formula & method & Bader charge on the adsorbate (net) [e] & work function shift on adsorption at 1 adsorbate per 1.16 nm² [eV] & upper end of the adsorbate's harmonic vibrational spectrum [cm⁻¹] \\
\hline
PF$_{2}$ adsorbed on the Rh (100) facet & rev-vdW-DF2 & -0.10 & 0.35 & 720 \\